crystal; space group; system; functional; result
Mg5TeSe4; Immm; -; vdW-DF-cx; lowest optical phonon frequency at Γ (imaginary shown as negative) 60.07 cm-1
trigonal TiWSi2C4; P3m1; P3m1 order with 10% unlike pairs; PBEsol+DMFT; "largest long-lived d-shell local moment in the paramagnetic state 0.080 Bohr magnetons; largest instantaneous d-shell magnetic moment 1.489 Bohr magnetons; effective mass enhancement 1.023"